| Crystal | Case | Theory | Remark | Isotropic hf interaction constant a of ⁶⁹Ga [MHz] | ⁶⁹Ga anisotropic hyperfine parameter b (A∥ = a + 2b) [MHz] |
|---|---|---|---|---|---|
| gallium mononitride | Fe_Ga-Ca_Ga pair, charge -1, spin 5/2, about Cs symmetry, nucleus: Ga with 4 N at 1.90 to 1.96 Å, 3.21 Å from the atom with the most spin, mean of 2 alike | PBEsol on HSE06 geometries | the isotropic part lacks core polarization | 13.5 | 1.85 |